First-principles data

adsorbed SiCl<sub>2</sub>CH<sub>2</sub>CHCH<sub>2</sub> on Si-terminated CoSi<sub>2</sub>(111) was studied in rev-vdW-DF2, where its closest C(ads)–Co(surf) contact equals 2.08 Å, its closest C(ads)–Si(surf) contact equals 2.18 Å, its closest Si(ads)–Co(surf) contact equals 2.29 Å, its d<sub>min</sub>(Si_ads-Si_surf) equals 2.79 Å, its d<sub>max</sub>(C-C) within the adsorbate equals 1.52 Å and its length of the C–Si bond in the adsorbed state equals 1.91 Å. CH3CH2CO adsorbed on Co(0001) was studied in rev-vdW-DF2, where its closest C(ads)–Co(surf) contact equals 1.87 Å, its closest O(ads)–Co(surf) contact equals 2.00 Å, its length of the C–H bond in the adsorbed state equals 1.10 Å, its d<sub>max</sub>(C-C) within the adsorbate equals 1.54 Å and its length of the C–O bond in the adsorbed state equals 1.32 Å. Within rev-vdW-DF2, CH<sub>2</sub>NCCH(ads) on CoAl(110) with Al/Co termination is found to have a closest C(ads)–Co(surf) contact of 1.88 Å, a closest C(ads)–Al(surf) contact of 2.17 Å, a closest N(ads)–Al(surf) contact of 2.20 Å, a longest intra-adsorbate C-H bond length of 1.11 Å, a C–C bond length in the adsorbate of 1.41 Å and a longest intra-adsorbate C-N bond length of 1.44 Å. CCCCC adsorbed on Co/Si-terminated CoSi(100) was studied in rev-vdW-DF2, where its closest C(ads)–Co(surf) contact equals 1.80 Å, its closest C(ads)–Si(surf) contact equals 1.81 Å and its d<sub>max</sub>(C-C) within the adsorbate equals 1.46 Å.